Computed values

Formula & Symmetry & Case & Functional & Result \\
\hline
Co4Pt5Ni4 & P-1 & Fe substituting for Co, 1 in 8 & r2SCAN meta-GGA & density of states within about 0.4 eV of the Fermi level 0.822 states/eV per atom; spin polarisation near the Fermi level -59.26 %; net spin moment of the cell 27 μB; largest spin moment on one atom 3.221 μB \\
A15 Nb3Si & Pm-3n & Cd substituting for Nb, 1 in 24 & DFT (PBEsol) & substitution energy 1.04 eV \\
CdHg5Se2Te4 & Cm, No. 8 & neutral selenium vacancy (V_Se) (next to 4 Hg), 36-atom simulation cell & HSE06 hybrid DFT & computed widest gap near the Fermi level 0.610 eV; computed gap between filled and empty levels 0.610 eV \\
ZnReF6 & R-3, No. 148 & - & vdW-DF-cx+U+SOC & net moment 0.36 μB/atom \\
Zr2Rh2Au & P4/mbm & Nb substituting for Zr, 1 in 12 & r2SCAN meta-GGA & density of states within about 0.4 eV of the Fermi level 0.642 states/eV per atom \\
TiMoSiC3 & P3m1 & - & DFT-LDA & density of states within about 0.4 eV of the Fermi level 0.256 states/eV per atom \\
HfMo3Se2Te6 & P3m1, No. 156 & substitutional arsenic impurity at the tellurium site (As_Te) (site 5 of 6), site fraction 1/24 & rVV10 & substitution energy 0.72 eV \\
Ba2CN2BrI & Cm, No. 8 & substitutional oxygen impurity at the nitrogen site (O_N) (site 1 of 2), site fraction 1/8 & mTASK & computed widest gap near the Fermi level 4.671 eV; computed gap between filled and empty levels 0.035 eV \\